Be1 C1 N2 [P42/mmc] by DFT-PBE -> theoretical least direct gap 3.50 eV
Ba2 Ca3 Sb3 [P63/mcm] by DFT-PBE -> formation energy -0.9 eV/atom